Computed values

Compound  Symmetry  Method  Remark  Result
CGeSnTa  P3m1  r2SCAN  doubtful: it includes the strain energy of another functional's geometry  enthalpy of formation 0.39 eV/atom
Al3Ga3N5P  Cm  PBEsol  -  a 12.13 Å; unit cell dimension b 3.255 Å; unit-cell parameter c 7.721 Å; density ρ 4.416 g/cc; ⟨d_NN⟩ 1.944 Å; lattice angle β of the conventional cell 105.3 °